Simulation summary

Q: What does r2SCAN+U give for Pb8Fe3F24 in P-1?
A: The opposite-spin valence band edge below the VBM is 1.81 eV and the opposite-spin CBM relative to the overall CBM is 1.83 eV.

Q: What does HSE give for RhAg2BaCl8 in P-1, No. 2?
A: The computed band gap in one spin channel is 2.98 eV.

Task: estimate the r2SCAN+rVV10 shifted to the HSE06 gap result for VLaRbS4 in P-1, No. 2.
Answer: RI at 589 nm (vibration direction 35° from a) 1.95, n(589 nm) at 53° from c 2.30 and n(589 nm) at 45° from c 2.73

Q: What does r²SCAN give for CrB-type AlHf?
A: The interband contribution to ε2 at 3 eV is 13 and the interband contribution to ε2 at 5 eV is 11.

Q: What does r²SCAN give for MnMo3Nb4 in P4/mmm, No. 123?
A: The average Bader volume per Nb atom is 15.4 Å^3, the average Bader volume per Mo atom is 18.2 Å^3 and the average Bader volume per Mn atom is 15.2 Å^3.

Q: What does r2SCAN+rVV10 give for BaAg2Se2 in I41/amd?
A: The ΔEf is -0.99 eV atom⁻¹.

Q: What does r²SCAN give for Al3CoO6 in R3, No. 146?
A: The electronic band gap at the r2SCAN level without SOC is 2.43 eV.

Task: estimate the r²SCAN result for Sn2Pt2Ca in P21/m, No. 11.
Answer: density of states at the Fermi energy including spin-orbit interaction 0.40 per eV per atom

Task: estimate the r²SCAN result for MgZr5Zn3 in P63/mcm.
Answer: ΔEf -0.19 eV atom⁻¹

Task: estimate the HSE result for MgLa2O4 in I4/mmm, No. 139.
Answer: computed minimum direct band gap 3.97 eV and computed fundamental gap including spin–orbit effects 3.81 eV

Task: estimate the r2SCAN+U result for 1T-NiLi2O2.
Answer: Vzz(Li) 0.087 ×10²¹ V/m², quadrupole asymmetry parameter for lithium 0.00, absolute value of eQV_zz/h at the lithium nucleus 0.084 MHz, highest NQR transition frequency for Li 0.042 MHz, Vzz(Ni) -0.26 ×10²¹ V/m² and quadrupole asymmetry parameter for nickel 0.00

Task: estimate the r²SCAN result for CuSeS in Pmn21, No. 31.
Answer: average Cu Bader charge 0.61 e, average Se Bader charge -0.11 e and average S Bader charge -0.50 e

Q: What does r2SCAN shifted to the HSE06 gap give for CaRa2PoO6 in Fm-3m, No. 225?
A: The direct absorption onset at α = 10 μm⁻¹ is 4.11 eV, the direct-transition absorption coefficient α(589 nm) is 0.00 per μm and the ideal solar cell efficiency η (thickness L = 0.5 μm, direct absorption) is 1.0 %.

Q: What does r²SCAN give for La2NiGa7 in P-4m2?
A: The bare plasma frequency ωpl is 3.37 eV, the root-mean-square Fermi velocity is 4.80 ×10⁵ m/s, the ρ0λ product is 22.3 ×10⁻¹⁶ Ω m², the lowest Drude plasma frequency is 2.36 eV, the largest intraband plasma frequency is 3.77 eV and the product of resistivity and electron mean free path along the most favourable axis is 18.1 ×10⁻¹⁶ Ω m².

Task: estimate the r²SCAN result for RuAgLi2Cl8 in P2/m, No. 10.
Answer: average volume per atom 22.0 Å³/atom

Task: estimate the r2SCAN+rVV10 shifted to the HSE06 gap result for ordered CdTe0.25Se0.75 in R3m, No. 160.
Answer: refractive index extrapolated to infinite wavelength 2.57, electronic contribution to the dielectric constant 6.61, optical constant n at 589 nm 2.77, optical birefringence (λ → ∞) 0.000, Δn(589 nm) 0.018 and direct absorption onset at α = 1 μm⁻¹ 1.10 eV